Calculated properties

[ωB97X-D3(BJ)] Al(CH3)3 + HCl → Al(CH3)2Cl + CH4 (gas-phase protonolysis): activation entropy ΔS‡ at 298 K and 1 bar for the singlet pathway from isolated reactants = -139.4 J/(mol K), ΔZPVE from the separated reactants to the singlet TS = 3.3 kJ/mol
[PBE0-D3(BJ)//ωB97X-D3(BJ)] gas-phase electron-impact dissociative ionization (COF)2 + e⁻ → O⁺ + CFCFO + 2e⁻, parent molecule: oxalyl fluoride (remark: a ground state's spin is unsure): thermodynamic energy threshold E_thr at 0 K = 21.61 eV
[PBE0-D3(BJ)] gas-phase reaction SeH(NEtMe) → SeH + NEtMe (remark: not checked against measurements): bond strength as the dissociation enthalpy at T = 298 K = 194.0 kJ/mol, ΔS(298 K, 1 bar) for the reaction = 165 J/(mol K)
[harmonic transition-state theory on RPBE//rev-vdW-DF2] the reaction Si2H6* → SiH3SiH2* + H* on Ru(0001) precovered with 5.9 O per nm², 1.02 nm² cell: decadic logarithm of the reactive sticking coefficient at 300 °C in the absence of blocking by the layer = 0.0